Simulation summary

According to LDA, the (1 0 0) surface of CaRuNiGa2 [I-4m2, No. 119] (8.3 Å film) has an electron work function of 4.2 eV. According to PBEsol, the (001) surface of Nb6Mo5Co [Immm] (20.2 Å film) has an electron work function of 4.7 eV. According to HSE06, the (0001) surface of Co4Ni3 [P63/m, No. 176] (9.9 Å film) has an electron work function of 4.7 eV. According to HSE12s, the (1 0 0) surface of Cu5Zn2Al [I4/mmm, No. 139] (9.3 Å film) has an electron work function of 4.4 eV. At the BLYP level, the (10-10) surface of Sc2TiB6 [P6/mmm, No. 191] (18.5 Å film) shows an electron work function of 3.4 eV. At the PBEsol level, the (1 0 0) surface of SrMgPdSi2 [I-4m2, No. 119] (4.2 Å film) shows an electron work function of 2.8 eV. At the LDA level, the (100) surface of Sc5SbSe4 [Immm] (11.0 Å film) shows an electron work function of 3.7 eV. At the r²SCAN level, the (10-10) surface of NiWP2 [P63/mmc, No. 194] (8.6 Å film) shows an electron work function of 5.1 eV. At the r²SCAN+SOC level, the (010) surface of Ba4Ag2N [P21/m] (11.5 Å film) (remark: doubtful: the cells may differ in a second way, such as a distortion that only some of them made, so their differences needn't come from the stated change) shows an electron work function of 2.1 eV. At the r²SCAN+SOC level, the (11-20) surface of Ba2MgAu [R3m] (14.2 Å film) shows an electron work function of 2.7 eV. According to PBEsol, the (10-10) surface of LaScNi2Sn2 [P-3m1, No. 164] (7.6 Å film) has an electron work function of 4.6 eV. According to vdW-DF3-opt2, a freestanding sheet of Hf2TiSe2Te4 [C2/m, No. 12] (2 layers) has an electron work function of 5.1 eV. According to LDA, the (1 1 0) surface of La2PdGa [P4/mmm, No. 123] (5.1 Å film) has an electron work function of 2.8 eV. At the HSE12s level, the (11-20) surface of RuIr [P-6m2, No. 187] (4.1 Å film) shows an electron work function of 4.4 eV. At the HSE06 level, the (1 0 0) surface of Ti2MoGe2 [P4/mbm, No. 127] (13.2 Å film) shows an electron work function of 4.4 eV. According to r²SCAN, the (10-10) surface of Fe2PtNi [R-3m, No. 166] (6.0 Å film) has an electron work function of 4.7 eV. At the HISS level, the (1 0 0) surface of EuZn2Sn2 [P4/nmm, No. 129] (9.1 Å film) (remark: doubtful) shows an electron work function of 4.1 eV. At the r²SCAN level, the (110) surface of TaCuZn2 [P4mm] (4.0 Å film) shows an electron work function of 4.1 eV. According to MVS, the (1 0 0) surface of Bi3Sb2Te2 [C2/m, No. 12] (21.6 Å film) has an electron work function of 3.5 eV. At the LDA level, the (10-10) surface of ZrRh3Ge2 [P63/mmc] (11.0 Å film) shows an electron work function of 4.9 eV. According to HSE06+D3(BJ), a sheet of ZrTi3Te8 [R-3m] (2 layers) has an electron work function of 4.9 eV. At the r²SCAN level, the (1 0 0) surface of CaCo2SiP [I4mm, No. 107] (7.6 Å film) shows an electron work function of 4.2 eV. According to MGGAC, the (1 1 0) surface of LaSb (lanthanum monoantimonide) [P4/mmm, No. 123] (11.7 Å film) (remark: doubtful) has an electron work function of 3.5 eV. At the LDA level, the (0 0 1) surface of Ba2PdGa2 [C2/m, No. 12] (10.6 Å film) shows an electron work function of 1.9 eV.